Computed values

* In$_2$ScBN$_4$ (R3m, no. 160): PBEsol mean atomic volume 12.8 A^3/atom
* Mn$_3$FeZn$_{12}$ (Im-3m, no. 229): PBEsol+DMFT largest local d moment surviving at long times in the paramagnet 2.204 Bohr magnetons, largest unscreened (instantaneous) d-shell local moment 2.691 Bohr magnetons
* Pt8GaGe2 (Immm): r2SCAN mean atomic volume 15.5 A^3/atom
* PtZn$_7$Ag (Fmm2, no. 42): r2SCAN Debye characteristic temperature from elastic data 251.9 K
* Ru2VCr2N5 (R3m): MACE-MPA-0 (machine-learned potential) formation energy -0.13 eV per atom
* Ti$_8$Fe$_6$CoIr (I4/mmm, no. 139): PBEsol density of states within about 0.4 eV of the Fermi energy 0.687 states/eV per atom, spin polarisation in the vicinity of the Fermi level 18.39 %, G$_{VRH}$ 89.53 GPa, E$_{VRH}$ 235.1 GPa, single-crystal elastic constant C11 320.6 GPa, single-crystal elastic constant C12 162.0 GPa
* ordered Sr$_{0.75}$Ca$_{0.25}$O (Pm-3m, no. 221): PBEsol mean atomic volume 16.2 A^3/atom
* NbRhCo4 (F-43m), spins up-up-down-down: AM05 net spin moment 0.00 μ_B/atom
* ScInS3 (P2/m): PBEsol electron band mass 0.34 m_0
* Sn$_2$Ge$_2$C$_3$ (R3m, no. 160): r2SCAN density of states within about 0.4 eV of the Fermi energy 0.220 states/eV per atom
* V$_3$WNi$_3$Si$_5$ (R3m, no. 160): PBEsol mass density 6.468 g/cm³, average distance from each atom to its closest neighbor 2.314 Å, lattice constant a 3.747 Å, cell parameter along the c axis 41.37 Å, mean bond length between the W site and its 8 nearest neighbours 2.590 Å
* Rb2Se5 (C2/m): PBEsol hole eff. mass (directional harmonic avg.) 0.468 m_0, G$_{VRH}$ 10.48 GPa, E$_{VRH}$ 26.44 GPa, Hill-averaged Poisson ratio 0.262, longitudinal wave velocity of the polycrystalline aggregate 2.687 km s⁻¹
* ZrMo$_2$Se$_4$Te$_2$ (Cm, no. 8), +3% isotropic strain within the (010) plane: r2SCAN density of states within about 0.2 eV of the Fermi energy 0.416 states/eV per atom
* LiLuPdGe (F-43m, no. 216): MACE-MPA-0 (machine-learned potential) G$_{VRH}$ 38.83 GPa, E$_{VRH}$ 103.3 GPa, single-crystal elastic constant C11 129.7 GPa, single-crystal elastic constant C12 87.43 GPa, single-crystal elastic constant C44 58.27 GPa, Hill-averaged Poisson ratio 0.330
* Sr2CaBi2 (Cmc21): PBEsol (remark: doubtful: the gap is so narrow that the bands may be inverted) hole eff. mass (directional harmonic avg.) 0.138 m_0
* Nb$_4$MoIr$_3$ (I4/mmm, no. 139): PBEsol density of states within about 0.2 eV of the Fermi energy 1.035 states/eV per atom
* Ni$_3$Sb$_4$ (C2/m, no. 12), pressure: 5 GPa: PBEsol calculated bandgap 0.00 eV
* Pb$_3$HgS$_4$ (P1, no. 1): PBEsol formation energy -0.43 eV per atom
* Nb$_3$Co$_4$Ge$_4$ (Immm, no. 71): HSE06 calculated bandgap 0.00 eV
* KAsTe3 (Immm): MACE-MPA-0 (machine-learned potential) (remark: doubtful: it relaxed to a cell whose proportions differ from the given one's by over 8%; without LO-TO splitting) maximum zone-center phonon frequency (no LO-TO splitting) 172 cm-1
* Hf$_2$TiPtSe$_8$ (P2/m, no. 10), pressure: 2 GPa: r2SCAN+rVV10 mean atomic volume 22.4 A^3/atom
* ZrPo (P6$_3$/mmc, no. 194), +0.5% [1-100] uniaxial strain: LDA density of states within about 0.2 eV of the Fermi energy 0.387 states/eV per atom
* Cd$_2$Pb (Fm-3m, no. 225), with the lattice vectors of Mg$_2$Pb: r2SCAN lowest q = 0 optical phonon frequency ν$_{opt}$ (minus sign if imaginary) 93.49 cm-1
* Ba$_2$LuWO$_6$ (P4/mmm, no. 123), ordered, space group P4/mmm, 67% unlike pairs: r2SCAN mass density 8.306 g/cm³, average distance from each atom to its closest neighbor 2.194 Å